Calculations on ZrAu$_4$ [I4/m] (under biaxial strain of -1% in the (001) plane) with r²SCAN yield a strain along the (001) plane normal of 1.565 %.
With r²SCAN, we obtain for Sr$_3$Zn [P4/mmm] (under biaxial strain of +1% in the (001) plane) a strain along the (001) plane normal of -0.976 %.
Calculations on BaCaCuZn4Ge3 [P-4m2] (+3% biaxial strain in the (001) plane) with r²SCAN yield a strain along the (001) plane normal of -2.987 %.
Calculations on C$_6$N$_6$O$_3$ [P2$_1$] (under biaxial strain of +2.25% in the (001) plane) with r2SCAN+D3(BJ) (remark: doubtful: the cell may not be fully relaxed) yield a strain along the (001) plane normal of -2.101 %.
Calculations on BeCaO2 [I-42d] (+1.5% biaxial strain in the (001) plane) with HSE yield a strain along the (001) plane normal of -2.174 %.
With HSE, we obtain for K2NiF4-type calcium orthogermanate (under biaxial strain of +0.75% in the (001) plane) a strain along the (001) plane normal of -0.518 %.
Calculations on FePt$_6$Ni [P4/mmm] (under biaxial strain of +1.5% in the (001) plane) with GGA-PBEsol yield a strain along the (001) plane normal of -1.842 %.
Calculations on RuRh$_8$ [I4/mmm] (under biaxial strain of -1% in the (001) plane) with r²SCAN yield a strain along the (001) plane normal of 0.878 %.
With GGA-PBEsol, we obtain for Fe$_3$CoMnNi [P4mm] (under biaxial strain of +1.6% in the (001) plane) a strain along the (001) plane normal of -2.510 %.
Calculations on FeNi4Zn3 [P4/mmm] (+1% biaxial strain in the (001) plane) with GGA-PBEsol yield a strain along the (001) plane normal of -1.527 %.
Calculations on Ag$_3$In$_2$Sn$_2$ [I4mm] (under biaxial strain of +2% in the (001) plane) with GGA-PBEsol yield a strain along the (001) plane normal of -3.309 %.
Calculations on Rb$_2$GeBr$_2$I$_2$ [I4/mmm] (under biaxial strain of -2% in the (001) plane) with HSE yield a strain along the (001) plane normal of 0.948 %.
Calculations on LaCoGe [P4/nmm] (-2.25% biaxial strain in the (001) plane) with GGA-PBEsol yield a strain along the (001) plane normal of 2.847 %.
Calculations on Ru4CoPtAl6 [P4/mmm] (-0.5% biaxial strain in the (001) plane) with r²SCAN yield a strain along the (001) plane normal of 0.408 %.
With GGA-PBEsol, we obtain for MnFe$_2$MgN [P4/mmm] (under biaxial strain of +1% in the (001) plane) a strain along the (001) plane normal of -0.553 %.
With HSE, we obtain for Mg$_2$Ti$_2$Ir$_2$InAl [P$\bar{4}$m2] (under biaxial strain of -1% in the (001) plane) a strain along the (001) plane normal of 1.465 %.